Computed values

the gas-phase reaction Ti(NEtMe)4 → TiH(NEtMe)3 + MeN=CHMe / ωB97M-V//PBE0-D3(BJ) (remark: not checked against measurements) / one-step enthalpic barrier at 298 K: 177.8 kJ mol⁻¹ / ΔG^‡ for one step at 298 K, 1 bar: 187 kJ mol⁻¹ / ΔG^‡ for one step at 500 K, 1 bar: 191 kJ mol⁻¹ / ΔG^‡ for one step at 700 K, 1 bar: 194 kJ mol⁻¹
gas-phase reaction SiH2Br2 + H2O → SiH2Br(OH) + HBr / ωB97M-V//PBE0-D3(BJ) (remark: not checked against measurements; the barrier from the reactants' complex may be much higher) / apparent enthalpy barrier of the single step at 298 K, relative to infinitely separated reactants: 44.9 kJ mol⁻¹ / one-step Gibbs activation energy at 298 K and 1 bar with respect to the free reactants: 89 kJ mol⁻¹ / one-step Gibbs activation energy at 500 K and 1 bar with respect to the free reactants: 119 kJ mol⁻¹ / one-step Gibbs activation energy at 700 K and 1 bar with respect to the free reactants: 150 kJ mol⁻¹
gas-phase reaction HF + SiH3OSiOSiH3 → SiHF(OSiH3)2, second reactant: a molecular model of a twofold Si, which is a silylene; surface modeled: silica / PW6B95-D3(BJ)//ωB97X-D3(BJ) (remark: not checked against measurements) / activation enthalpy at 298 K relative to the separated reactants on the singlet surface: 62.5 kJ mol⁻¹
the gas-phase reaction Bi(OEt)3 → BiH(OEt)2 + MeCHO / ωB97M(2)//PBE0-D3(BJ) (remark: not checked against measurements) / one-step enthalpic barrier at 298 K: 160.4 kJ mol⁻¹
protolytic elimination of HBr from MoBr4 + HI to form MoBr3I in the gas phase / PBE0-D3(BJ)//ωB97X-D3(BJ) (remark: the same calculation in ωB97M-V missed its lab check on activation energies) / activation enthalpy ΔH‡ at 298 K for the triplet pathway from isolated reactants: 42.2 kJ mol⁻¹
gas-phase reaction ZnCl(OMe) → ZnHCl + HCHO / ωB97M-V//PBE0-D3(BJ) (remark: not checked against measurements) / one-step enthalpic barrier at 298 K: 155.0 kJ mol⁻¹ / ΔG^‡ for one step at 298 K, 1 bar: 158 kJ mol⁻¹ / ΔG^‡ for one step at 500 K, 1 bar: 159 kJ mol⁻¹ / ΔG^‡ for one step at 700 K, 1 bar: 160 kJ mol⁻¹
gas-phase reaction AlH3(NEtMe2) + HF → AlH2F(NEtMe2) + H2 / CCSD(T)//PBE0-D3(BJ) (remark: not checked against measurements; the reactants first form a complex; the barrier from the reactants' complex may be much higher) / apparent enthalpy barrier of the single step at 298 K, relative to infinitely separated reactants: 4.9 kJ mol⁻¹
gas-phase oxidative addition MoCp2 + CH3OH → MoH(CH3O)Cp2 / PBE0-D3(BJ)//ωB97X-D3(BJ) (remark: the same calculation in ωB97M-V missed its lab check on activation energies) / activation enthalpy at 298 K relative to the separated reactants on the singlet surface: 46.7 kJ mol⁻¹
gas-phase reaction Ni(Me-amd)2 → Ni(Me-amd)(CH3) + CH3NCNCH3, Me-amd: N,N'-dimethylacetamidinate / RPBE//PBE0-D3(BJ) (remark: the same calculation in ωB97M-V missed its lab check on main-group barriers; the saddle lies below the separated products; a bond opens before this saddle, over an unknown barrier; the products need a change of spin) / enthalpy barrier at 298 K for one step: 183.5 kJ mol⁻¹
gas-phase reaction Ti(NHMe)4 → TiH(NHMe)3 + HN=CH2 / ωB97M-V (remark: not checked against measurements; the saddle lies below the separated products) / one-step enthalpic barrier at 298 K: 182.6 kJ mol⁻¹ / ΔG^‡ for one step at 298 K, 1 bar: 191 kJ mol⁻¹ / ΔG^‡ for one step at 500 K, 1 bar: 194 kJ mol⁻¹ / ΔG^‡ for one step at 700 K, 1 bar: 198 kJ mol⁻¹ / Δ‡S (one step, 298 K, 1 bar): -26 J/(mol K)
the gas-phase reaction SiMeCl3 + NH3 → SiMeCl2(NH2) + HCl / ωB97M(2)//PBE0-D3(BJ) (remark: not checked against measurements; the barrier from the reactants' complex may be much higher) / apparent enthalpy barrier of the single step at 298 K, relative to infinitely separated reactants: 59.3 kJ mol⁻¹
gas-phase reaction Ge(NEt2)4 + H2O → Ge(NEt2)3(OH) + HNEt2 / PBE0-D3(BJ) (remark: not checked against measurements; the barrier from the reactants' complex may be much higher) / apparent enthalpy barrier of the single step at 298 K, relative to infinitely separated reactants: 74.9 kJ mol⁻¹ / activation entropy at 298 K and 1 bar for a single step, relative to separated reactants: -181 J/(mol K)
gas-phase reaction InH2(SiH3) → InH + SiH4 / PBE0-D3(BJ) (remark: not checked against measurements) / one-step enthalpic barrier at 298 K: 133.7 kJ mol⁻¹ / Δ‡S (one step, 298 K, 1 bar): -31 J/(mol K)
SiBr4 + SiH4 → SiH3SiBr3 + HBr (silylation, gas phase) / ωB97M-V//ωB97X-D3(BJ) (remark: not checked against measurements) / activation enthalpy at 298 K relative to the separated reactants on the singlet surface: 254.2 kJ mol⁻¹
gas-phase reaction Ge2H6 + HF → GeH3F + GeH4 / ωB97M-V//PBE0-D3(BJ) (remark: not checked against measurements; the barrier from the reactants' complex may be much higher) / apparent enthalpy barrier of the single step at 298 K, relative to infinitely separated reactants: 176.4 kJ mol⁻¹ / one-step Gibbs activation energy at 298 K and 1 bar with respect to the free reactants: 211 kJ mol⁻¹ / one-step Gibbs activation energy at 500 K and 1 bar with respect to the free reactants: 235 kJ mol⁻¹ / one-step Gibbs activation energy at 700 K and 1 bar with respect to the free reactants: 259 kJ mol⁻¹
gas-phase reaction WCl5 + cyclo[OSiH2OSiH2] → W(OSiH2OSiH2Cl)Cl4, second reactant: a molecular model of a siloxane ring of two Si; surface modeled: silica / ωB97M-V//ωB97X-D3(BJ) (remark: not checked against measurements; strong spin-orbit coupling is left out) / enthalpy of activation at 298 K (doublet pathway, from separated reactants): -58.2 kJ mol⁻¹